[TM] tetragonal Y2Pt4InGa3 in P-4m2, point defect V_Pt^{0} (site 3 of 3), 30-atom cell, from the pure elements (remark: doubtful: it includes the strain energy of another functional's geometry): defect formation energy = 1.71 eV
[HSE06 hybrid DFT] monoclinic MgV2P2O10 in C2/m, point defect P_i^{0}, 30-atom cell, from the pure elements (remark: doubtful: it includes the strain energy of another functional's geometry): defect formation energy = 0.96 eV
[OFR2] monoclinic Sc6As2Te3Se in C2/m, point defect V_Sc^{0} (next to 1 As, 2 Se and 3 Te), 36-atom cell, from the pure elements (remark: doubtful: it includes the strain energy of another functional's geometry): defect formation energy = 1.08 eV
[r2SCAN meta-GGA] hexagonal ScCo2C in P6_222, point defect V_Co^{0}, 36-atom cell, from the pure elements: defect formation energy = 0.95 eV
[DFT (PBEsol)] ScCu6O8 in Fm-3m, neutral Cu interstitial, 60-atom cell, from the pure elements: defect formation energy = 1.91 eV
[r2SCAN meta-GGA] tetragonal MgScHfFe in P4mm, point defect V_Mg^{0}, 32-atom cell, from the pure elements: defect formation energy = 0.82 eV
[HSE06 hybrid DFT] hexagonal La2PtSe in P6_3/mmc, point defect Pt_Se^{0}, 32-atom cell, from the pure elements (remark: doubtful: it includes the strain energy of another functional's geometry): defect formation energy = 2.33 eV
[MACE-MPA-0 (machine-learned potential)] Ti4Pt4GeSi3 in R3m, neutral Pt-on-Ti antisite (site 1 of 4), 36-atom cell, from the pure elements: defect formation energy = 2.67 eV
[r2SCAN-L] orthorhombic Nb5B2As in Fmmm, point defect B_As^{0}, 32-atom cell, from the pure elements (remark: doubtful: it includes the strain energy of another functional's geometry): defect formation energy = 1.25 eV
[BEEF-vdW] monoclinic SrGeN2 in P2_1/c, point defect V_Sr^{0}, 32-atom cell, from the pure elements (remark: doubtful: it includes the strain energy of another functional's geometry): defect formation energy = 5.63 eV
[DFT (PBEsol)] tetragonal Ta3W in P4/mmm, point defect V_Ta^{0} (next to 4 Ta and 4 W), 32-atom cell, W-rich: defect formation energy = 3.83 eV
[HSE06 hybrid DFT] orthorhombic Mg5AgZn2 in Fmmm, point defect V_Mg^{0} (14-fold site), 32-atom cell, from the pure elements (remark: doubtful: it includes the strain energy of another functional's geometry): defect formation energy = 1.16 eV
[HSE06 hybrid DFT] orthorhombic Mn3Co4Ni5 in Amm2, point defect Mn_Co^{0} (next to 2 Co, 4 Mn and 6 Ni), 24-atom cell, from the pure elements (remark: doubtful: it includes the strain energy of another functional's geometry): defect formation energy = 1.54 eV
[BEEF-vdW] Mg7In2Ga in P3m1, neutral Ga vacancy, 70-atom cell, from the pure elements (remark: doubtful: it includes the strain energy of another functional's geometry): defect formation energy = 0.85 eV
[r2SCAN meta-GGA] Sc5S7 in C2/m, neutral S vacancy (site 2 of 4), 36-atom cell, Sc-rich: defect formation energy = 0.59 eV
[r2SCAN meta-GGA] cubic SrAu4Sb in F-43m, point defect V_Sr^{0}, 24-atom cell, from the pure elements: defect formation energy = 3.32 eV
[MACE-MPA-0 (machine-learned potential)] trigonal Sn6GeSi5 in P3m1, point defect V_Sn^{0} (site 5 of 6), 36-atom cell, from the pure elements: defect formation energy = 2.47 eV
[DFT (PBEsol)] monoclinic Sr2LaInTe4 in P2/m, point defect V_Sr^{0} (site 2 of 2), 32-atom cell, from the pure elements: defect formation energy = 3.73 eV
[DFT (PBEsol)] orthorhombic VGa2O4 in Imma, point defect v_O^{0} (next to 2 Ga and 2 V), 28-atom cell, from the pure elements: defect formation energy = 3.70 eV
[r2SCAN meta-GGA] alpha-Gd2NCl3, point defect V_Cl^{0} (4-fold site), 24-atom cell, from the pure elements (remark: doubtful: it includes the strain energy of another functional's geometry): defect formation energy = 4.65 eV
[r2SCAN+D3(BJ)-ATM] orthorhombic PdCuSn4 in Fmmm, point defect Cu_Sn^{0}, 24-atom cell, from the pure elements (remark: doubtful): defect formation energy = 0.25 eV
[r2SCAN meta-GGA] rhombohedral HfW2C2 in R-3m, point defect W_i^{0}, 35-atom cell, from the pure elements (remark: doubtful): defect formation energy = 6.80 eV
[DFT (PBEsol)] cubic ZrNbCo4 in F-43m, point defect V_Co^{0}, 24-atom cell, from the pure elements: defect formation energy = 2.31 eV
[r2SCAN+D3(BJ)-ATM] CdZn2S3 in Imm2, neutral Zn vacancy, 30-atom cell, from the pure elements: defect formation energy = 4.71 eV